Calculated properties

cinnabar mercuric telluride by an estimate of the branch point (r2SCAN+rVV10) => E_BP − E_VBM 0.07 eV